Calculated properties

r2SCAN molecular dynamics predicts that the recoil ejection of HfF from the surface of fluorinated monoclinic HfO2 (001) bearing 7.6 bridge-bonded F/nm², then modified by 0.9/nm² substitutions of 2 F for an O (centre-of-mass kick of 16.03 eV on HfF along the outward normal, anchored by 3 Hf-O and 3 Hf-F bonds, Hf 1.70 Å under the highest atom, 1.06 nm² cell, 0 K, one trajectory, fragment defined as the kicked atoms plus attached ligands, excluding any that came off) (remark: may be off, as the trajectory didn't conserve energy well) has a kinetic energy of the departing fragment along the normal (at 341.86 fs) of 1.74 eV and a kinetic energy of the departing fragment along the normal (at 380.86 fs) of 1.60 eV.